[r2SCAN] 15R-silicon carbide [R3m, #160], uniaxial [1-100] strain of +1.6%: hole effective mass mh* harmonically averaged over directions = 0.687 m0, strain energy = 4.015 meV per atom, uniaxial tensile stress (negative in compression) = 7.834 GPa; vs expt.: SiC (6H, P63mc): hole mass = 1 m_e (p-type, Hall measurements)